Calculated properties

LAK on r2SCAN geometries predicts that an O atom (bonded to 2 In and 2 Zn at 1.98 to 2.24 Å) in amorphous InGaZnO4 (cooled at 3 K/ps) (defect-free, quenched sample 2) (remark: such values missed their lab check; a learned potential made the glass) has a ¹⁷O QCC (C_Q) of -2.18 MHz.